DFT results

Crystal; Space group; Case; Theory; Remark; Surface energy γ [J m⁻²]
BaMg2Ag4Zn; R-3m; (11-20) surface, 6.9 Å film; GGA-PBEsol; -; 0.75
Sr2RuH6; Fm-3m, no. 225; (110) slab, slab thickness = 8.0 Å; HISS; doubtful: it includes the strain energy of another functional's geometry; 0.79
Pd2P; Cmc21; (010) surface, 8.3 Å film; MACE-MPA-0 (machine-learned potential); -; 0.74
MgCd2STe2; Cm, no. 8; (010) slab, slab thickness = 6.6 Å; r2SCAN+D3(BJ)-ATM; -; 0.45
NdSBr; P21/c; (010) surface, 7.0 Å film; GGA-PBEsol; -; 0.76
Nb3IrPt2; P4/mmm, no. 123; (110) slab, slab thickness = 6.0 Å; PET-OMAD-S (machine-learned potential); -; 2.57
Rh2ZnGe; Fm-3m, no. 225; (110) slab, slab thickness = 4.2 Å; HSE; doubtful: it includes the strain energy of another functional's geometry; 1.48
CsCl-type GdAl; -; (110) slab, slab thickness = 5.1 Å; HSE; doubtful: it includes the strain energy of another functional's geometry; 1.01
Ga7Al3; C2/m, no. 12; (110) slab, slab thickness = 7.7 Å; PET-OMAD-S (machine-learned potential); -; 0.60
TiCoAl4; Amm2, no. 38; (010) slab, slab thickness = 9.8 Å; EAM (force field); -; 1.15
Nb2Mo; I4/mmm; (001) surface, 19.4 Å film; r²SCAN; -; 2.65
pyrite-type GeN2; Pa-3; (001) surface, 9.4 Å film; MACE-MPA-0+D3(BJ) (machine-learned potential); -; 1.30